Simulation summary

With DD-RSH-CAM, we obtain for substitutional I on the As site in Ga₇AlAs₈ (space group F4̄3m) (ordered alloy, 16e site, 1 Al + 3 Ga neighbours at a mean 2.45 Å) (remark: spin-orbit coupling matters here, and is left out) a transition level above valence band (+2/0) of 1.44 eV and a transition level below conduction band (+2/0) of 0.27 eV.
Calculations on an ordered monolayer of the thiol C12H23F3S (R-SH → RS* + ½ H2, R = 12,12,12-trifluorododecyl) on (111) face of bare platinum (Γ = 5 molecules nm⁻², 1/cell) with optB88-vdW on rev-vdW-DF2 geometries (remark: this kind of calculation missed its lab check; such changes were mostly too negative; noisy by about 0.05 eV) yield a change in work function on coating of -0.54 eV.